ωB97M-V/SMD//B3LYP-D4 with no outer waters predicts that aqueous [Cu(N2H4)(H2O)2]⁺ (T-shaped, singlet, ligand bound by 1 amine N; ligand, in any protonation state: hydrazine) has a Cu–N(amino) WBI of 0.26, a smallest Cu–O(water) Wiberg bond index (WBI) of 0.04 and a max Wiberg BO for Cu–aqua bonds of 0.19.

ωB97M-V/SMD//B3LYP-D4 with no outer waters gives [Cu(C2H7NO)(OH)](aq) (linear, singlet, ligand bound by 1 amine N, protonated at alcohol O; ligand, in any protonation state: ethanolamine) a Cu–N(amino) WBI of 0.27 and a Cu–hydroxido Wiberg BO of 0.30.

ωB97M-V/SMD//B3LYP-D4 with no outer waters gives the aqueous [Cu(C3H10N2)(H2O)3]²⁺ ion (square pyramidal, doublet, ligand bound by 2 amine N; ligand, in any protonation state: 1,3-diaminopropane) (remark: a structure keeps a stray imaginary mode) a Cu–N(amino) WBI of 0.29, a smallest Cu–O(water) Wiberg bond index (WBI) of 0.07 and a max Wiberg BO for Cu–aqua bonds of 0.15.